1. ZrSi2 [P6_222, no. 180]: r2SCAN meta-GGA shear modulus μ 103 GPa, modulus of elasticity 247 GPa, Poisson's ratio ν 0.20, mass density 4.91 g cm⁻³, incompressibility K 135 GPa, elastic anisotropy index Aᵁ 0.18; vs experimental value: ZrSi2 (Cmcm): Young's modulus 234.8 GPa (ceramic, 293 K, hot pressed, grain size 20-30 um), Poisson's ratio 0.22; ZrSi2 (orthorhombic, Cmcm): density 4880 kg/m³